Task: estimate the PBEsol on HSE06 geometries result for Al on Si's site next to interstitial Fe in diamond cubic Si (Fd-3m) (charge +1, spin 2, about Cs symmetry, nucleus: Si with 4 Si at 2.34 to 2.41 Å and 1 Fe at 2.47 Å, 2.47 Å from the atom with the most spin, mean of 2 alike).
Answer: net spin on the atom (in its Voronoi cell) 0.067 electrons

Task: estimate the DD-PBE0 on HSE06 geometries result for Co_{Si} in 4H-SiC (4H polytype, charge -2, spin 3/2, on the hexagonal site of Si, about C3v symmetry, nucleus: Co with 4 C at 2.02 to 2.03 Å, part of the defect and with the most spin).
Answer: net spin on the atom (in its Voronoi cell) 2.359 electrons